Computed values

Within r2SCAN on r2SCAN+rVV10 geometries, intact adsorbed Al(NMe2)3 on amorphous HfO2 surface with OH at an areal density of 6.7 nm⁻² (0.84 nm⁻² coverage) (remark: one small patch, and a learned potential made the glass; at best metastable, as a reacted form is lower) is found to have a change in vacuum level on adsorption (after minus before) of -0.16 eV.